Computed values

TiCuGe in P4/nmm, (111) slab, sites: 1 by RPA, on RPBE's structures → E_ads(H) from the RPA -0.61 eV, E_ads(N) from the RPA -0.71 eV, E_ads(H) − E_ads(N) (RPA) 0.10 eV